First-principles data

PBEsol predicts that P on O's site in alpha-Ga2O3 in R-3c (charge +5, P relaxed off the site, like an interstitial beside a vacancy) has a length of each of the 2 shortest P–O contacts, counting neighbors of P and of its unrelaxed position of 1.56 Å, a spring constant for stretching between phosphorus and each of the 2 closest oxygen atoms adjacent to it or to its initial position of 31.5 eV/Å², a length of each of the 2 shortest P–Ga contacts, counting neighbors of P and of its unrelaxed position of 2.97 Å, a spring constant for stretching between phosphorus and each of the 2 closest gallium atoms adjacent to it or to its initial position of 2.5 eV/Å², a P–Ga distance (3rd to 4th nearest Ga among the neighbors of P and of its initial site) of 3.04 Å and a P–Ga stretching force constant for the 3rd to 4th nearest Ga among the neighbors of P and of its initial site of 1.5 eV/Å².